Computed values

normal spinel magnesium orthostannate | HSE06 | magnetization M: 0.0 μB/atom
LiZnSiB6 [Cmce] | r²SCAN | crystal density: 2.72 g/cm^3 | decomposition energy (negative if stable): 139 meV/atom | atomisation energy per atom: 5.05 eV/atom